Simulation summary

| Compound | System | Theory | Remark | Result |
|---|---|---|---|---|
| As-terminated In0.5Ga0.5As(001)/Al2O3 heterostructure | As atom (bonded to 1 Al at 2.44 Å, 1 As at 2.49 Å, 1 Ga at 2.59 Å and 1 In at 2.70 Å; 4.8 Å from the defect's centre; 1.1 Å into the In0.5Ga0.5As from the interface) at a regular As-As bond with added H (charge +1; 1.4 Å into the In0.5Ga0.5As from the interface) in a stack | PBEsol ΔSCF on HSE06 geometries | atoms' shifts narrowly missed their lab check; one small model of the interface; the alloy is an ordered stand-in | core-level As 3d binding-energy shift (relative to the mean line inside the In0.5Ga0.5As without the defect) 0.41 eV; initial-state part of the As 3d shift (relative to the mean line inside the In0.5Ga0.5As without the defect) 0.32 eV; final-state (screening) part of the As 3d shift (relative to the mean line inside the In0.5Ga0.5As without the defect) 0.09 eV |
| OH-terminated α-cristobalite SiO2(101), 4.9 single SiOH/nm² | reaction Y-O-H* + Hf(NMe2)4 → Y-O-Hf(NMe2)3* + HNMe2 (next cycle's ligand exchange; following O-H* + YCp3 → O-Y(C5H5)2* + CpH and then O-Y(C5H5)2* + H2O → O-Y(C5H5)(OH)* + CpH and then O-Y(C5H5)(OH)* + H2O → O-Y(OH)2* + CpH; the grafted Y is bonded to three O and one OH of the surface), 1.63 nm² cell | r2SCAN+rVV10 | not checked against measurements; a surface group had already gained or lost an atom, unlike in the equation; the reference surface relaxed to a lower form; the starting fragment isn't quite the equation's | adsorption energy before reaction (negative if bound) -1.74 eV; reaction energy (from the separated reactants to the adsorbed products, before desorption) -2.47 eV |